Ti3Ru2 in P4/mmm, neutral Ti vacancy (site 4 of 4), Ru-rich case, periodic cell with 40 atoms | BEEF-vdW (remark: doubtful: it includes the strain energy of another functional's geometry) | E_f: 2.0 eV
HfRhAs in P-62m | DFT (r2SCAN) | a-axis length: 6.667 Å | lattice parameter c: 3.808 Å | theoretical density: 12.11 g/cc | average nearest-neighbor distance ⟨d_NN⟩: 2.579 Å | minimum nearest-neighbour distance: 2.492 Å